Simulation summary

LaInO₃ (lanthanum indate) (P2₁/m), (010) surface, 6.1 Å film / DFT-PBEsol / calculated energy band gap 2.47 eV
IrSbTe (P213), (001) surface, 9.6 Å film / DFT (LDA) / γ_surf 1.40 J/m2
Cs₃RbAg₂P₂ (Pm), neutral V_P center (9-fold site), 32-atom cell, from the pure elements / BLYP (remark: doubtful: it includes the strain energy of another functional's geometry) / ΔEf 2.54 eV
Sr₂RhGa (R3m), (11-20) surface, 8.6 Å film / DFT (r2SCAN) / γ_surf 0.69 J/m2
Hf₂SnS₅Se, vanadium atom occupying a Hf lattice site (next to 6 S) in a sheet, 1 in 6 / DFT (r2SCAN) / calculated largest energy gap near the Fermi level 0.291 eV / calculated electronic gap between occupied and empty levels 0.291 eV
ordered Mg₀.₆₂₅Zn₀.₃₇₅ (P6₃/mcm), Au_Mg center (8-fold site), 1 in 20 / r2SCAN+SOC / DOS within ~0.4 eV of EF 0.308 states/eV per atom
Sr₂PtLi (Cm) / hybrid DFT (HSE06) / DOS within ~0.4 eV of EF 0.503 states/eV per atom
RhAuCu₄ (F-43m), neutral Cu_Rh center, 24-atom cell / HLE17 / DOS within ~0.4 eV of EF 0.348 states/eV per atom